Simulation summary

We ran HSE06 on substitutional Te on the O site (Te_O) in bixbyite In₂O₃ (N↑ − N↓ equivalent to 1 μB at q = +3 and 0 μB at q = +2, higher-lying local minimum at q = +2) (remark: it has rearranged away from the named sites; one charge is never the lowest (negative U); from an extrapolated curve; such barriers missed their lab check, and real ones can be far lower) and found that its classical e⁻ capture barrier (CCD curve crossing, q_initial = +3) is 0.00 eV and its Marcus electron-capture barrier, q = +3 is 0.00 eV.
We ran DD-r2SCAN on a H–vacancy defect pair (Hᵢ–V_Ga) in monoclinic Ga₂O₃ (Ga sublattice position coordinated by 4 O atoms, mean separation 1.84 Å, total spin magnetization 1 μB (charge state -1), 0 μB (charge state -2), metastable state of the -1 defect) (remark: the host also self-traps holes; from an extrapolated curve; such barriers missed their lab check, and real ones can be far lower) and found that its hole capture barrier Eb (classical, CCD, initial charge state q = -2) is 0.22 eV.
When a H–Ti defect pair (Hᵢ–Ti_Si) in 4H-SiC (Si site with quasi-cubic stacking, spin magnetic moments of 1 μB in the 0 charge state and 0 μB in the -1 charge state, with the 0 state in a metastable atomic configuration) is calculated with HISS (remark: one charge is never the lowest (negative U); a lower electronic state was found; one vibration describes it poorly; such barriers missed their lab check, and real ones can be far lower), the classical e⁻ capture barrier (CCD curve crossing, q_initial = 0) is 0.44 eV and the Marcus electron-capture barrier, q = 0 is 0.01 eV.
When C on O's site next to La on Hf's site in monoclinic HfO2 (P21/c) (on the O site with 4 Hf neighbours at a mean 2.20 Å, net spin 0 μB at charge -1 and 1 μB at charge -2, in a metastable form at charge -1) is calculated with DD-r2SCAN (remark: a lower electronic state was found; the host also self-traps holes; such barriers missed their lab check, and real ones can be far lower), the hole capture barrier Eb (classical, CCD, initial charge state q = -2) is 1.45 eV and the hole capture barrier from Marcus theory (initial charge state -2) is 1.28 eV.
When an O interstitial (Oᵢ) in wurtzite AlN (P6₃mc) (N↑ − N↓ equivalent to 1 μB at q = -1 and 0 μB at q = -2, higher-lying local minimum at q = -1) is calculated with HSE06 (remark: one charge is never the lowest (negative U); such barriers missed their lab check, and real ones can be far lower), the classical e⁻ capture barrier (CCD curve crossing, q_initial = -1) is 0.34 eV and the Marcus electron-capture barrier, q = -1 is 0.71 eV.
When substitutional vanadium on the Y site in cubic Y₂O₃ (Y site, CN = 6 (O), d_avg = 2.28 Å, M = 2 μB (q = 0), 3 μB (q = -1)) is calculated with HSE06 (remark: the host also self-traps holes; such barriers missed their lab check, and real ones can be far lower), the hole capture barrier Eb (classical, CCD, initial charge state q = -1) is 1.58 eV and the hole capture barrier from Marcus theory (initial charge state -1) is 1.53 eV.
We ran HSE06 on B on Si's site next to Si on N's site in beta-Si3N4 (P63/m) (on the N site with 3 Si neighbours at a mean 1.74 Å, net spin 1 μB at charge -1 and 0 μB at charge -2, in a metastable form at charge -1) (remark: one charge is never the lowest (negative U); the same atoms are lower as another defect; from an extrapolated curve; such barriers missed their lab check, and real ones can be far lower) and found that its hole capture barrier Eb (classical, CCD, initial charge state q = -2) is 2.04 eV.